CGe<sub>5</sub>Si<sub>5</sub>Sn (Cm), neutral antisite germanium on the silicon sublattice (Ge<sub>Si</sub>) (site 5 of 5), supercell size: 36 atoms
functional: DFT-PBEsol
remark: doubtful: it relaxed to a cell whose proportions differ from the given one's by over 8%
DOS within ~0.4 eV of E<sub>F</sub>: 0.105 states/eV per atom

arsenic monosulfide (C2/m), neutral antisite sulfur on the arsenic sublattice (S<sub>As</sub>), supercell size: 36 atoms
functional: HSE06+D3(BJ)
DOS within ~0.4 eV of E<sub>F</sub>: 0.088 states/eV per atom

TaMoW2B2 (Cmmm)
functional: DFT-HSE06
DOS within ~0.4 eV of E<sub>F</sub>: 0.321 states/eV per atom

hexagonal WC (P-6m2), Nb substituting for W, 1 in 18
functional: DFT-r2SCAN
DOS within ~0.4 eV of E<sub>F</sub>: 0.190 states/eV per atom

SrCaNi4Sn2 (P-6m2), Ga substituting for Sn, 1 in 8
functional: BEEF-vdW
DOS within ~0.4 eV of E<sub>F</sub>: 0.660 states/eV per atom

Co8Cu (I4/mmm), neutral Cu-on-Co antisite (next to 10 Co and 2 Cu), 27-atom cell
functional: DFT-r2SCAN
DOS within ~0.4 eV of E<sub>F</sub>: 0.758 states/eV per atom
spin polarization near E<sub>F</sub>: -64.74 %
total magnetic moment per cell: 41.82 Bohr magnetons
maximum spin magnetic moment on a single atom: 1.935 Bohr magnetons

Hf<sub>3</sub>In<sub>3</sub>Rh<sub>2</sub> (P-62m)
functional: DFT-r2SCAN
DOS within ~0.4 eV of E<sub>F</sub>: 0.416 states/eV per atom

AlAs<sub>3</sub>In<sub>2</sub> (P-3m1), neutral antisite aluminum on the arsenic sublattice (Al<sub>As</sub>) (next to 6 In), supercell size: 24 atoms
functional: DFT-HSE06
DOS within ~0.4 eV of E<sub>F</sub>: 0.339 states/eV per atom

Ba<sub>2</sub>O<sub>6</sub>TaTi (Fm-3m)
functional: DFT-PBEsol
remark: doubtful
DOS within ~0.4 eV of E<sub>F</sub>: 0.209 states/eV per atom

ordered MgHf<sub>0.25</sub>Zr<sub>0.75</sub>RhGa (P-43m)
functional: rSCAN
DOS within ~0.4 eV of E<sub>F</sub>: 0.419 states/eV per atom

CoGe<sub>3</sub>La (I4mm)
functional: DFT-HSE06
DOS within ~0.4 eV of E<sub>F</sub>: 0.278 states/eV per atom

Mo7WN8 (C2/m)
functional: DFT-PBEsol
DOS within ~0.4 eV of E<sub>F</sub>: 0.391 states/eV per atom
maximum zone-centre phonon frequency ω<sub>max</sub> of the modelled cell: 615.6 cm⁻¹
energy of mixing ΔE<sub>mix</sub> (reference states: MoN and WN, both in space group P63/mmc): 5.793 meV per atom

C<sub>5</sub>Nb<sub>4</sub>W<sub>2</sub> (C2)
functional: DFT-r2SCAN
DOS within ~0.4 eV of E<sub>F</sub>: 0.373 states/eV per atom

ζ′-Au<sub>5</sub>Sn
functional: TM
DOS within ~0.4 eV of E<sub>F</sub>: 0.285 states/eV per atom

Zr3Ti2Ir3 (P63/mcm), neutral Ir vacancy, 32-atom cell
functional: DFT-PBEsol
DOS within ~0.4 eV of E<sub>F</sub>: 1.046 states/eV per atom

Ta3CN2 (P-6m2), O substituting for C, 1 in 8
functional: DFT-r2SCAN
DOS within ~0.4 eV of E<sub>F</sub>: 0.320 states/eV per atom

Pt<sub>4</sub>Ru (I4/m)
functional: TM
DOS within ~0.4 eV of E<sub>F</sub>: 1.342 states/eV per atom

Mn3Fe5 (Pmm2)
functional: LDA (VWN)
DOS within ~0.4 eV of E<sub>F</sub>: 1.234 states/eV per atom
maximum spin magnetic moment on a single atom: 0.000 Bohr magnetons

Ir<sub>2</sub>La<sub>2</sub>Ni (C2/m), silver substitutional on iridium (Ag<sub>Ir</sub>), 1/12 substitution
functional: DFT-HSE06
DOS within ~0.4 eV of E<sub>F</sub>: 0.459 states/eV per atom

FePd<sub>5</sub>Sb (P4/mmm), neutral antimony vacancy defect (Vac<sub>Sb</sub>), supercell size: 28 atoms
functional: TM
DOS within ~0.4 eV of E<sub>F</sub>: 0.640 states/eV per atom
total magnetic moment per cell: 0.000 Bohr magnetons
maximum spin magnetic moment on a single atom: 3.403 Bohr magnetons

Al<sub>3</sub>C<sub>3</sub>Hf<sub>4</sub>Nb<sub>2</sub> (C2/c), neutral interstitial carbon (C<sub>i</sub>), supercell size: 24 atoms
functional: LAK
DOS within ~0.4 eV of E<sub>F</sub>: 0.333 states/eV per atom

C<sub>3</sub>Nb<sub>2</sub>Ti (C2/m)
functional: DFT-PBEsol
DOS within ~0.4 eV of E<sub>F</sub>: 0.336 states/eV per atom

ScRh4Ga3 (R-3m), neutral Ga vacancy (14-fold site), 32-atom cell
functional: DFT-PBEsol
DOS within ~0.4 eV of E<sub>F</sub>: 0.240 states/eV per atom

CHf<sub>3</sub>N<sub>2</sub>Nb (I4mm)
functional: TM
DOS within ~0.4 eV of E<sub>F</sub>: 0.417 states/eV per atom

InCoSb (F-43m)
functional: DFT-HSE06
DOS within ~0.4 eV of E<sub>F</sub>: 0.470 states/eV per atom

AlPt<sub>2</sub>SrTi (I-4m2), mercury substitutional on aluminum (Hg<sub>Al</sub>), 1/5 substitution
functional: DFT-r2SCAN
DOS within ~0.4 eV of E<sub>F</sub>: 0.849 states/eV per atom

Cu<sub>3</sub>GaHf<sub>2</sub> (Fmmm), neutral gallium vacancy defect (Vac<sub>Ga</sub>), supercell size: 36 atoms
functional: N12
DOS within ~0.4 eV of E<sub>F</sub>: 0.735 states/eV per atom

C<sub>2</sub>CrMo (P-3m1), vanadium substitutional on chromium (site 1 of 2), 1/8 substitution
functional: DFT-r2SCAN
DOS within ~0.4 eV of E<sub>F</sub>: 0.501 states/eV per atom

HfPd<sub>2</sub>Te<sub>6</sub> (P-3m1), tin substitutional on palladium (Sn<sub>Pd</sub>), 1/8 substitution
functional: r2SCAN+D3(BJ)
DOS within ~0.4 eV of E<sub>F</sub>: 0.404 states/eV per atom

Bi<sub>2</sub>Ga<sub>2</sub>Sn (I4/mmm), antimony substitutional on bismuth (Sb<sub>Bi</sub>), 1/10 substitution
functional: DFT-PBEsol
DOS within ~0.4 eV of E<sub>F</sub>: 0.531 states/eV per atom

Co<sub>2</sub>GeMn (Fm-3m), ruthenium substitutional on germanium (Ru<sub>Ge</sub>), 1/8 substitution
functional: AM05
DOS within ~0.4 eV of E<sub>F</sub>: 0.603 states/eV per atom
spin polarization near E<sub>F</sub>: 17.75 %
total magnetic moment per cell: 42.89 Bohr magnetons
maximum spin magnetic moment on a single atom: 2.995 Bohr magnetons

La2Ir5Ni5 (Pmmm)
functional: HSE03
DOS within ~0.4 eV of E<sub>F</sub>: 0.616 states/eV per atom